First-principles data

Ba6AgZn5 (Cmmm) / r2SCAN / colour CIELAB (L*) 78 / colour CIELAB (a*) -5 / colour CIELAB (b*) -7 / colour CIELAB (C*) 9